Simulation summary

Task: estimate the r²SCAN result for a (110)-oriented surface of F2Sr (#225) (CaF2-type, Sr site 0.13 Å beneath the outermost atom of a 16.4 Å slab, each surface terminated by Sr and F, cut across a 2.05 Å interplanar gap, relaxed in a 1×1 surface unit cell).
Answer: outward displacement from the bulk site -0.14 Å, lateral displacement from the bulk site 0.00 Å, Bader charge 1.72 e and shortest Sr-F distance 2.403 Å